Simulation summary

[r2SCAN] NSi3V5 (#193): volume = 11.8 Å³ per atom
[r2SCAN] BGaNb4 (#63): volume = 15.3 Å³ per atom
[r2SCAN] AlCaPd (#57): volume = 20.8 Å³ per atom
[r2SCAN] GaNi2O6Sb (#146): volume = 10.2 Å³ per atom
[r2SCAN+U+rVV10] BiFeO6SrTi (#146): volume = 12.2 Å³ per atom
[vdW-DF-cx] Ba2GaNi2 (#166): volume = 28.3 Å³ per atom
[r2SCAN] Co3Ga2Ta (#164): volume = 12.5 Å³ per atom
[r2SCAN] CN7Ti8 (#225), spin polarization neglected: volume = 9.6 Å³ per atom